Computed values

Calculations on Re at an interstitial site in CoSi₂ in Fm3̄m, No. 225 with GGA-PBEsol (remark: not checked against measurements) yield a formation energy above that of the most favorable Re site, at the Co-rich extreme where the formation energy of a native defect falls to zero of 0.00 eV, a formation energy above that of the most favorable Re site, at the Si-rich extreme where the formation energy of a native defect falls to zero of 0.00 eV and a formation energy relative to the most stable Re site, at the midpoint of the chemical potential range of 0.00 eV.